Within DFT (PBEsol), indium lithium sulfide (InLiS) (No. 166) (remark: doubtful: the average over energy may be far from the value at the Fermi level itself, and can even change the other way) is found to have a density of states within about 0.4 eV of the Fermi level of 0.164 states/eV per atom.